With rev-vdW-DF2//r2SCAN+rVV10, we obtain for the reaction Ru(chd)(CO)3 → C9H7O3Ru* + H* (by C-H scission; Ru(chd)(CO)3 = tricarbonyl(1,3-cyclohexadiene)ruthenium) at a full inhibitor layer of butanal (bound by butanal → C4H7O* + ½ H2; 3.8 per nm²) on clean (0001) surface of ruthenium (1.57 nm² supercell) (remark: not checked against measurements; the inhibitors move aside, over an unknown barrier) a transition-state energy (relative to the separated reactants) of 0.69 eV, an activation barrier (from the adsorbed state) of 1.32 eV and a shift of the transition-state energy by the inhibitor (inhibited less uninhibited surface, each at its best site) of 3.09 eV. With HSE06 hybrid DFT, we obtain for a defect pair of an aluminum atom occupying a silicon lattice site and a hydrogen interstitial defect in 4H-silicon carbide (4H polytype, charge -1, spin 1/2, on the quasi-cubic site of Si, about Cs symmetry, nucleus: Si with 4 C at 1.85 to 1.90 Å, 3.89 Å from the atom with the most spin, mean of 2 alike) (remark: this charge is never the stable one; the isotropic part lacks core polarization) an isotropic ²⁹Si hyperfine coupling a of -40.6 MHz and an axial ²⁹Si hyperfine coupling b (A∥ = a + 2b) of -4.47 MHz. Calculations on Si2Cl6 adsorbed on a full inhibitor layer of (dimethylamino)trimethylsilane (bound by SiMe3(NMe2) + H* → SiC3H9* + C2H7N; 0.7 per nm²) on methylated amorphous SiO2 with 2.8 × 10¹⁴ Si-CH3/cm² and 1.4 × 10¹⁴ OH/cm² (SiOCH model) (1.45 nm² supercell) with transition-state theory on optB88-vdW//r2SCAN+rVV10 (remark: not checked against measurements; one patch of a glass that a learned potential made; the slab may have a lower form; with estimated vibrations) yield a log10 of the rate constant of molecular desorption in s⁻¹ (250 °C) of 11.3 and a log10 of the rate constant of molecular desorption in s⁻¹ (400 °C) of 12.6. With rev-vdW-DF2, we obtain for the reaction SiClF* → SiCl* + F* on Si-terminated hexagonal MoSi2(10-11) (remark: not checked against measurements) a reaction energy (each species adsorbed separately) of -0.05 eV. With HSE06 on r2SCAN geometries, we obtain for an O atom (bonded to 2 In and 2 Zn; 2.70 Å from the defect) at interstitial H (charge -1; as H on metal; nearest metals Zn at 1.8 Å, In at 1.9 Å, Zn at 2.4 Å, In at 3.3 Å and Zn at 3.4 Å) in amorphous 2:1:2 indium-gallium-zinc oxide (remark: such values missed their lab check; a learned potential made the glass; usually not the lowest form at this charge) a quadrupole coupling C_Q of ¹⁷O of -2.95 MHz. Calculations on inward transport of sulfur atoms at the (111)-oriented aluminum surface (S coverage 2.0 atoms/nm², from the most stable surface site to the most stable subsurface site up to 2.15 Å deep) with rev-vdW-DF2 (remark: not checked against measurements) yield an overall barrier (without zero-point energy) of 2.12 eV, a zero-point correction to the barrier of -0.02 eV and a rate prefactor (300 °C) of 7.3e+12 s⁻¹. With PBE0-D3(BJ)/SMD//B3LYP-D4 with 12 explicit outer waters, we obtain for the aqueous-phase ligand substitution [Cd(H2O)7]²⁺ + C2H4NO2⁻ → [Cd(C2H4NO2)(H2O)4]⁺ + 3 H2O (ligand, in any protonation state: glycinate) (remark: the same calculation in ωB97M-V/SMD missed its lab check; the method's mean absolute error on like measurements is 2.2 log units) a log10 of the binding constant at 25 °C of 9.8. With r2SCAN+rVV10, we obtain for an unsupported w-AlN(10-10) film (P6_3mc, 6 cation layers) (2×1 lateral supercell (A = 31 Å²), top and bottom surfaces each carrying 2 HF) (remark: not checked against measurements) a surface stress along the cell's 6.20 Å edge (positive if tensile) of -0.52 N/m, a surface stress perpendicular to the cell's 6.20 Å edge (positive if tensile) of -0.84 N/m and a magnitude of the shear surface stress along the cell's 6.20 Å edge of 0.00 N/m. With rev-vdW-DF2, we obtain for a 3-atom Al cluster on bare monoclinic HfO2(-111) (lowest form found, unreacted with the surface) (remark: the same calculation in r2SCAN+rVV10 missed its lab check) an energy per atom relative to the bulk metal of 0.90 eV and a binding energy per atom against free atoms (positive if bound) of 2.44 eV. Calculations on the tetragonal P42/nmc phase of ZrO2 with 6.25% Si on cation sites, the dopants filling neighbouring cation planes one after another, planes normal to the polar phase's c axis (Zr30Si2O64 supercell, zero stress) with r2SCAN meta-GGA (remark: not checked against measurements) yield a shortest edge of the pseudocubic cell of 5.073 Å, a middle edge of the pseudocubic cell of 5.077 Å and a longest edge of the pseudocubic cell of 5.230 Å. Calculations on vanadium (V, which isn't a vacancy) on Zn's site in wurtzite ZnO (space group P63mc) with G0W0@r2SCAN + r2SCAN relaxation energies (remark: less sure for a partly filled d or f shell; an unsure finite-size correction; the host's gap may be too narrow; not converged with the cell's size; not checked against measurements) yield a transition level above valence band (+3/+2) of 1.14 eV. With PBE0-D3(BJ), we obtain for gaseous AlMe2Cl(PMe3) a Al-C distance (centre to ligand) of 1.964 Å, a Al-Cl distance (centre to ligand) of 2.180 Å, a Al-P distance (centre to ligand) of 2.462 Å, an intrinsic atomic orbital charge on the central Al of 0.89 e and a Bader charge on the central Al of 2.33 e. Calculations on the aqueous-phase reaction of H3PO4 with SiH2(OSiH3)–OSiH3 (hydrogen silsesquioxane cluster model) that breaks the Si–O bond (associative attack at 1 molar etchant, with 3 more water molecules included explicitly) with LC-ωPBE-D3(BJ)/SMD//B3LYP-D4 (remark: this method missed its lab check) yield a Gibbs energy barrier at 25 °C (largest rise from the reactants or any minimum reached first) of 67.0 kJ/mol and a log10 of the Eyring rate per bond in s⁻¹ (25 °C, 1 mol/L of etchant) of 1.1. With r2SCAN+rVV10, we obtain for one He atom in amorphous sp²-BN (transition-state structure in the ring of 7 B and 7 N forming one cell's limiting constriction, whose centre lies 2.01 Å from the nearest atom of the undistorted network, shortest contact 2.16 Å from guest He to host N) (remark: the glass is a bond-switching model) a harmonic wavenumber of the guest with the glass held still (highest mode) of 740 cm-1 and a harmonic wavenumber of the guest with the glass held still (2nd highest mode) of 450 cm-1. With r2SCAN meta-GGA, we obtain for an O atom (neighbours Zn at 1.91 Å (which has 3 O), Zn at 1.97 Å (4 O), Zn at 2.17 Å (4 O), In at 2.18 Å (5 O); 1.92 Å from the defect) at an O vacancy holding one H (charge 0; as H on metal; the missing O was bonded to 1 In and 2 Zn; nearest metals Zn at 1.8 Å, In at 2.2 Å, Zn at 2.5 Å, Zn at 2.8 Å and Zn at 3.0 Å) in amorphous In-Ga-Zn oxide (In:Ga:Zn = 1:3:6) (remark: a learned potential made the glass; it may ionize in a larger cell; this form is never the stable one in HSE06) a net s spin on the atom (in its PAW sphere) of 0.009 electrons and a net p spin on the atom (in its PAW sphere) of 0.075 electrons. Calculations on interstitial F at the Σ9 (221)[1-10] symmetric tilt grain boundary in CsCl-type NiAl (one solute atom per 0.74 nm²) with RPBE (remark: not checked against measurements; the cut leaves faces that lie above the crystal's plain ones) yield a Rice-Wang change in the work of separation per solute atom (negative if embrittling) (solute left where the cleavage finds it) of -1.78 eV. With r2SCAN+rVV10, we obtain for Ruddlesden-Popper Ba3Zr2O7 ((001) film at 0% biaxial strain, space group I4/mmm) (remark: not checked against measurements; functionals give different space groups) a mean bond length of Ba of 2.897 Å, a shortest bond of Ba of 2.626 Å, an effective coordination number of Ba of 9.7, a largest displacement of Ba from its ideal site of 0.06 Å, a mean bond length of Zr of 2.099 Å and a shortest bond of Zr of 2.093 Å. Calculations on the encounter complex in the gas-phase addition reaction of MoOF4 with N2H4 yielding Mo(NH2NH)(OH)F4 (spin multiplicity 1) with r2SCAN-D4//ωB97X-D3(BJ) (remark: not checked against measurements) yield an enthalpy at 298 K relative to the separated reactants of -71.1 kJ/mol. With PBE0-D3(BJ)//ωB97X-D3(BJ), we obtain for gaseous HfCl3(NEtMe) (name: trichloro(ethylmethylamido)hafnium) (remark: not checked against measurements) a vertical ionization energy of 8.87 eV, an adiabatic ionization energy of 8.31 eV, an adiabatic electron affinity of 0.59 eV and an anion vertical detachment energy of 1.62 eV. Calculations on dissociative ionization of gas-phase CClI3 by electron impact to give CI3⁺ + Cl + 2e⁻ with B2GP-PLYP-D3(BJ)//ωB97X-D3(BJ) (remark: this method's mean absolute error is over its lab check's limit) yield a thermochemical threshold energy at 0 K of 10.12 eV. Calculations on an O atom (neighbours Ga at 1.84 Å (which has 4 O), Zn at 1.89 Å (3 O), In at 2.09 Å (4 O); 2.82 Å from the defect) at an O vacancy (charge +2; the missing O was bonded to 1 In, 1 Ga and 1 Zn; nearest metals In at 2.3 Å, Zn at 2.4 Å, Ga at 2.7 Å, Zn at 2.9 Å and Zn at 3.5 Å) in a-InGaZnO4 at a low density of 4.75 g/cm³ with HSE06 ΔSCF on r2SCAN geometries (remark: not checked against measurements; a learned potential made the glass; includes a lasting rearrangement of the glass; without the cell's charged background, about 0.2 eV higher per unit of positive charge) yield a core-level O 1s binding-energy shift (relative to its element's mean in the defect-free film) of 1.03 eV. With r2SCAN-D4//ωB97X-D3(BJ), we obtain for the reaction SnOBr2(g) → SnOBr(g) + Br(g) (remark: not checked against measurements) a bond dissociation energy at 0 K of 2.40 eV. With LAK on r2SCAN geometries, we obtain for an O atom (bonded to 2 Ga and 1 Zn; 3.47 Å from the defect) at an O vacancy holding one H (charge +1; as H on metal; the missing O was bonded to 3 Ga; nearest metals Ga at 1.8 Å, Ga at 2.0 Å, Ga at 2.2 Å, Ga at 3.1 Å and Zn at 3.1 Å) in amorphous 1:4:1 indium-gallium-zinc oxide (remark: such values missed their lab check; a learned potential made the glass) a quadrupole coupling C_Q of ¹⁷O of 5.09 MHz. Calculations on the process TeO2Cl(g) + e⁻ → TeOCl(g) + O⁺(g) + 2e⁻ with ωB97M-V//ωB97X-D3(BJ) (remark: not checked against measurements) yield a thermochemical threshold energy at 0 K of 16.08 eV.